PbGe3Si14C2 (Pm), -2% biaxial strain in the (100) plane
functional: GFN1-xTB (tight binding)
computed energy band gap: 0.00 eV

TiLi2K2Se4 (C222)
functional: B3PW91
computed energy band gap: 3.18 eV

Ni2Ca2O5 (P4/mmm), +1.2% biaxial strain in the (110) plane
functional: AM05
computed energy band gap: 0.00 eV

cubic Cu3N, +5.4% shear strain between [001] and [110]
functional: r2SCAN
remark: doubtful: the gap is so narrow that the bands may be crossed or inverted
computed energy band gap: 0.10 eV
measured: unstrained Cu3N (anti-ReO3, Pm-3m): optical gap = 1.92 eV (UV-vis absorption)

AlPtLaGe (Cmcm), +2% uniaxial strain along [010]
functional: AM05
computed energy band gap: 0.00 eV

SnHfBr6 (C2/m)
functional: TASK
computed energy band gap: 3.23 eV

SnTi2ZrS8 (C2/m), +3% shear strain between [010] and [001]
functional: PBEsol
computed energy band gap: 0.00 eV

Bi2CaHg2Na2 (R-3m), -1% biaxial strain in the (0001) plane
functional: HSE06
computed energy band gap: 0.00 eV

CaSiF6 (R-3), +2% uniaxial strain along [0001]
functional: mTASK
computed energy band gap: 11.86 eV

PdSrSb2O6 (R3), on the lattice of SrPdBi2O6
functional: DD-PBE0
computed energy band gap: 1.51 eV

C4H8N2O2Se (P-1), +3% uniaxial strain along [010]
functional: LDA
computed energy band gap: 2.42 eV

WMn3O6 (R-3), -1.5% uniaxial strain along [11-20], other dimensions held
functional: GW (G0W0 from r2SCAN)
remark: not the ground state
computed energy band gap: 2.00 eV

GeIF3 (Cmc21), at 3 GPa
functional: r2SCAN+rVV10
computed energy band gap: 2.86 eV

BeCd7S6Se2 (P3m1), -2% biaxial strain in the (11-20) plane
functional: HSE06
computed energy band gap: 1.74 eV

RuCr8 (I4/mmm), +3% biaxial strain in the (001) plane, other dimensions held
functional: PBEsol
computed energy band gap: 0.00 eV

SrCa3Cu4 (P3m1), -1% uniaxial strain along [1-100]
functional: r2SCAN
computed energy band gap: 0.00 eV

ZnNi2Br6 (P-31m), on the lattice of CdNi2Br6
functional: GW (G0W0 from HSE06)
computed energy band gap: 5.27 eV

MgZn5Se2Te4 (P3m1), -2.4% biaxial strain in the (0001) plane
functional: TASK
computed energy band gap: 1.98 eV

NiLaO6Br (P312), spins parallel
functional: LDA
remark: doubtful: this method may have relaxed the cell to another structure than the given one
computed energy band gap: 0.15 eV

Ge2Te (Cmcm), on the lattice of Si2Te
functional: HSE12s
computed energy band gap: 0.00 eV

Sn3Au2 (P63/mmc)
functional: rev-vdW-DF2
computed energy band gap: 0.00 eV

AlGa5P2Sb4 (C2)
functional: r2SCAN
computed energy band gap: 0.93 eV

SnGe4SiN8 (I-4)
functional: HSE06
computed energy band gap: 3.21 eV

SnAgPd2 (P4/mmm), on the lattice of Pd2CuSn
functional: HSEsol
computed energy band gap: 0.00 eV